the aqueous cleavage of the Si-B bond of SiF3-BH3⁻ (a cluster model of boron-doped silicon) by water, 3 further explicit waters, in pure water, associative path by DLPNO-CCSD(T)/CBS//B3LYP-D4 plus ωB97M-V/SMD solvation (remark: this method missed its lab check) -> Gibbs energy of the reactant complex relative to the separated reactants (25 °C) 27.1 kJ/mol, Gibbs energy of the first transition state relative to the separated reactants (Si-O forms and 2 H transfers, 25 °C) 135.1 kJ/mol, Gibbs energy of the first intermediate relative to the separated reactants (adduct, 25 °C) 112.8 kJ/mol, Gibbs energy of the second transition state relative to the separated reactants (H transfer, 25 °C) 147.4 kJ/mol, Gibbs energy of the second intermediate relative to the separated reactants (adduct, 25 °C) 4.6 kJ/mol, Gibbs energy of the third transition state relative to the separated reactants (Si-B breaks, 25 °C) 24.4 kJ/mol